Calculated properties

Q: What does r2SCAN+rVV10 give for the band of the symmetric C-H stretch of CH2 bonded to two C (mixed with the symmetric C-H stretch of CH3 bonded to C; one mode per cell) at the reacting site before the step O-H* + O-Si(nPr)Cl2* → (O)2Si(nPr)Cl* + HCl (earlier: Si(nPr)Cl3 binds at O-H and loses Cl as HCl) on amorphous SiO2 with 4.1 OH per nm² (1.5 nm² cell) (remark: not checked against measurements; one small patch, and a learned potential made the glass)?
A: The infrared intensity (per cell, field normal to the surface) is 0.5 km/mol.

Q: What does r2SCAN+rVV10 give for the band of the symmetric Mo-F stretch of F bonded to three Mo (2 modes per cell) at the reacting site before the step WF4* → WF3* + F* (earlier: WF6 dissociates at its bond to F, then the fragment gives F to the face) on pristine Mo(110) slab (1.1 nm² surface cell) (remark: not checked against measurements)?
A: The infrared intensity (per cell, field normal to the surface) is 5.1 km/mol.

Q: What does r2SCAN+rVV10 give for the band of the Zr-O stretch of O bonded to two Zn and Zr (one mode per cell) at the reacting site before the step O-ZrCl3* + H2O → O-ZrCl2(OH)* + HCl (earlier: ZrCl4 binds at O-H and loses Cl as HCl) on amorphous InGaZnO4 surface model (OH coverage = 6.9 nm⁻²) (1.2 nm² surface cell) (remark: not checked against measurements; one small patch, and a learned potential made the glass; other bonds also changed, which the equation doesn't show)?
A: The infrared intensity (per cell, field normal to the surface) is 110 km/mol.

Task: estimate the GGA-PBEsol result for the band of the wag of CH2 bonded to two C (one mode per cell) at the reacting site after the step O-H* + Si(nPr)Cl3 → O-Si(nPr)Cl2* + HCl on (-111) facet of monoclinic HfO2 hydroxylated to 2.3 terminal and 2.3 bridging OH sites per nm² (1.3 nm² surface cell) (remark: not checked against measurements; the product may have lower forms).
Answer: infrared intensity (per cell, field normal to the surface) 1.4 km/mol

Q: What does GGA-PBEsol give for the band of the umbrella of CH3 bonded to N (mixed with the antisymmetric deformation of CH3 bonded to N; antisymmetric deformation of CH3 bonded to Si; 2 modes per cell) at the reacting site after the step SiMe3(NMe2) → SiMe3* + NMe2* on bare (-111) surface of monoclinic ZrO2 (1.3 nm² surface cell) (remark: not checked against measurements; the product may have lower forms; rough, from few k-points)?
A: The infrared intensity (per cell, summed over both in-plane directions) is 5.3 km/mol.

Task: estimate the r2SCAN+rVV10 result for the band of the C-O stretch of CO bonded to Ru (mixed with the C-O stretch of CO bonded to Al; the higher in wavenumber of 2 such; one mode per cell) at the reacting site after the step Ru(dmbd)(CO)3 → Ru(dmbd)(CO)2* + CO* (dmbd = 2,3-dimethylbutadiene) on bare Al(111) (1.1 nm² cell) (remark: not checked against measurements; the product may have lower forms).
Answer: infrared intensity (per cell, field normal to the surface) 160 km/mol

Task: estimate the r2SCAN+rVV10 result for the band of the C-C stretch of CH3 bonded to C (the lower in wavenumber of 2 such; 2 modes per cell) at the reacting site after the step Si-H* + Ir(acac)3 → Si-Ir(acac)2* + Hacac on Si(100)-(2×1), with one H on each dimer atom (1.2 nm² cell) (remark: not checked against measurements; the product may have lower forms).
Answer: infrared intensity (per cell, field normal to the surface) 0.5 km/mol

Q: What does GGA-PBEsol give for the band of the Si-N stretch of NH2 bonded to Si (mixed with the motion of the slab's own bonds; the lower in wavenumber of 2 such; one mode per cell) at the reacting site after the step N-H* + Hf(NEtMe)4 → N-Hf(NEtMe)3* + HNEtMe on β-Si3N4(0001) covered with NH2 (6.0 nm⁻²) and NH (6.0 nm⁻²) (1.5 nm² surface cell) (remark: not checked against measurements; the product may have lower forms; less sure, as it couples to atoms that were held; rough, from few k-points)?
A: The infrared intensity (per cell, summed over both in-plane directions) is 61 km/mol.

Q: What does r2SCAN+rVV10 give for the band of the Ge-H stretch of GeH bonded to three Si (one mode per cell) at the reacting site after the step O-H* + SiMe3(NMe2) → O-SiMe3* + HNMe2 on Si0.5Ge0.5(100), dimers OH-terminated on Si and H-terminated on Ge, alternating sides along the row (1.2 nm² surface cell) (remark: not checked against measurements; one random arrangement of the alloy; the product may have lower forms)?
A: The infrared intensity (per cell, field normal to the surface) is 23 km/mol.

Q: What does rev-vdW-DF2 give for the band of the Mo-O stretch of O bonded to Mo and Sn (one mode per cell) at the reacting site after the step MoO2Cl2 → MoO2Cl* + Cl* on clean rutile SnO2(110) (1.3 nm² surface cell) (remark: not checked against measurements; the product may have lower forms)?
A: The infrared intensity (per cell, field normal to the surface) is 17 km/mol.

Task: estimate the r2SCAN+rVV10 result for the band of the antisymmetric deformation of CH3 bonded to Al and Rh (one mode per cell) at the reacting site after the step AlMe3 → AlMe2* + Me* on pristine Rh(111) slab (1.0 nm² surface cell) (remark: not checked against measurements; the product may have lower forms).
Answer: infrared intensity (per cell, field normal to the surface) 0.0 km/mol

Task: estimate the GGA-PBEsol result for the band of the bend of OH bonded to two Al and Ti (mixed with the bend of OH bonded to two Al; the 4th highest in wavenumber of 4 such; one mode per cell) at the reacting site after the step O-SiMe3* + TiCl4 → O-TiCl3* + SiMe3Cl (earlier: SiMe3(NMe2) binds at O-H and loses NMe2 as HNMe2) on hydroxyl-covered (0001) face of alpha-Al2O3 with 15.3 bridged OH groups/nm² (1.4 nm² surface cell) (remark: not checked against measurements; the product may have lower forms).
Answer: infrared intensity (per cell, field normal to the surface) 20 km/mol

Task: estimate the r2SCAN+rVV10 result for the band of the torsion of CH3 bonded to N (mixed with the skeletal bend at Hf bonded to two Ge and three N; 4 modes per cell) at the reacting site after the step Hf(NMe2)4 → Hf(NMe2)3* + NMe2* on clean Ge(100)-p(2×2) with buckled dimers (1.3 nm² surface cell) (remark: not checked against measurements; the product may have lower forms).
Answer: infrared intensity (per cell, field normal to the surface) 4.5 km/mol

Task: estimate the GGA-PBEsol result for the band of the antisymmetric Si-C stretch of CH3 bonded to Si (2 modes per cell) at the reacting site after the step C-H* + SiMe3(NMe2) → C-SiMe3* + HNMe2 on diamond (111) face with all top-layer carbon atoms singly terminated by hydrogen (0.9 nm² surface cell) (remark: not checked against measurements; the product may have lower forms; rough, from few k-points).
Answer: infrared intensity (per cell, summed over both in-plane directions) 43 km/mol

Q: What does rev-vdW-DF2 give for the band of the C-H stretch of CH3 bonded to N (the higher in wavenumber of 2 such; 2 modes per cell) at the reacting site before the step SiMe3* → SiMe2* + Me* (earlier: SiMe3(NMe2) dissociates at its bond to NMe2) on pristine Ru(0001) slab (1.0 nm² surface cell) (remark: not checked against measurements)?
A: The infrared intensity (per cell, field normal to the surface) is 39 km/mol.

Q: What does HSE06-D3(BJ) give for the band of the bend of NH bonded to three Al (4 modes per cell) at the reacting site before the step N-H* + HfCl4 → N-HfCl3* + HCl on AlN(10-10) surface with each top-layer Al capped by one NH2 and each top-layer N by one H (0.9 nm² surface cell) (remark: not checked against measurements; this method's intensities are noisy here, and weak ones by twofold or more)?
A: The infrared intensity (per cell, field normal to the surface) is 2.9 km/mol.